Calculated properties

crystal; case; functional; remark; result
bare Mo(110); "O atom (in C14H20HfO; bonded to C and Hf) of reacted Hf(MeCp)2Me(OMe) (rearranged), coverage 0.65 per nm²"; r2SCAN ΔSCF on r2SCAN+rVV10 geometries; "not checked against measurements; other products may be lower"; "core-level O 1s binding-energy shift (relative to O bonded to C and Hf in gaseous Hf(MeCp)2Me(OMe), after adding the adsorbate-free surface's work function) -0.49 eV; initial-state part of the O 1s shift (relative to O bonded to C and Hf in gaseous Hf(MeCp)2Me(OMe), after adding the adsorbate-free surface's work function) 1.36 eV; final-state (screening) part of the O 1s shift (relative to O bonded to C and Hf in gaseous Hf(MeCp)2Me(OMe), after adding the adsorbate-free surface's work function) -1.85 eV"
wurtzite AlN with Sr on 12.5% of the cation sites and Hf on 12.5% of the cation sites; stress-free, one quasi-random Al36Sr6Hf6N48 cell; r2SCAN; -; "ε_11^S (static, ⊥ c) 9.90; static dielectric constant along c at fixed strain 11.70"
amorphous In-Ga-Zn oxide (In:Ga:Zn = 2:3:1); "Zn atom (neighbours O at 1.94, 1.95, 2.05 and 2.39 Å; H at 1.67 Å; nearest metal Zn at 2.93 Å; 1.67 Å from the defect) at interstitial H (charge -1; as H on metal; nearest metals Zn at 1.7 Å, Ga at 2.0 Å, In at 2.2 Å, In at 2.3 Å and Zn at 2.9 Å)"; HSE06 ΔSCF on r2SCAN geometries; "not checked against measurements; a learned potential made the glass; usually not the lowest form at this charge; without the cell's charged background, about 0.2 eV higher per unit of positive charge"; ΔE_B(Zn 2p) with respect to the pristine-film Zn average -0.35 eV
monolayer MoS2, with one top S in 16 missing; reaction TiCl4 → TiCl3* + Cl* (dissociative adsorption), surface supercell of 1.40 nm²; rev-vdW-DF2//r2SCAN+rVV10; not checked against measurements; "adsorption energy prior to reaction, negative for binding -0.45 eV; energy of the product at the best site found, relative to the separated reactants 0.35 eV"
sinoite (disilicon dinitride oxide); (N(O)–O(N)) defect complex, charge -1, spin 1/2, about C1 symmetry, nucleus: N with 3 Si at 1.72 to 1.75 Å, 1.75 Å from the atom with the most spin, the higher in isotropic coupling's size of 2 such; DD-PBE0 on HSE06 geometries; this charge is never the stable one; "¹⁴N isotropic hyperfine coupling constant 24.8 MHz; nitrogen-14 anisotropic hyperfine parameter (A∥ − a)/2 3.20 MHz; ¹⁴N quadrupole coupling constant e²qQ/h -2.16 MHz; spin density integrated over the atom's Voronoi cell 0.064 electrons"
the fifth intermediate in the aqueous cleavage of the Si-N bond of SiF3-NHSiF3 (a cluster model of silicon nitride) by HF2⁻; "3 further explicit waters, etchant at 1 mol/L, associative path; at this point: adduct"; B3LYP-D4/C-PCM; -; "Si(central)–N(leaving) bond length 2.039 Å; new Si–O bond length 1.774 Å; entering group–reaction centre–leaving group bond angle 88 degrees"
near-interface N–H complex (N on the Si site) in Si₃N₄/Si(001); at a depth of 9.0 Å in the Si from interface 2; HSE06; "one site in one model; the passivant doesn't stay bonded at the defect; not checked against measurements"; passivation reaction energy referenced to molecular H₂ (E_F at Si mid-gap, negative = exothermic) -0.73 eV
reaction Al(N(CH3)2)2(acac)* → Al(N(CH3)2)(acac)* + N(CH3)2* on Al/Cu-terminated η2-CuAl(001) (axes b < c < a); acac: acetylacetonate; harmonic transition-state theory on r2SCAN+rVV10//rev-vdW-DF2; the same calculation in rev-vdW-DF2 missed its lab check on barriers; "log₁₀ of the forward rate constant k_f (s⁻¹) at 200 °C 7.3; log₁₀ of the forward rate constant k_f (s⁻¹) at 300 °C 8.5; log₁₀ of the forward rate constant k_f (s⁻¹) at 400 °C 9.2; log10 of the reverse rate coefficient in s⁻¹ per surface site at 300 °C, for unit coverages of the reacting species 7.7; base-10 logarithm of the reactive sticking coefficient at 300 °C 0.0"